First-principles data

Compound	Space group	Case	Theory	Remark	Result
Pr10H3(SeH)3Se12	P63/m	-	HSE06	4f levels left out	calculated band gap 1.27 eV
Mn10AlSi9N20	P1	neutral N vacancy, N-rich	r2SCAN	-	formation energy 2.22 eV